Computed values

Calculations on rock salt silver(I) chloride (using the NaCl cell parameters) with DFT-PBE yield a calculated energy gap of 0.94 eV. When unstrained AgCl (rock-salt, Fm-3m) is measured, the band gap is 3.3 eV (indirect).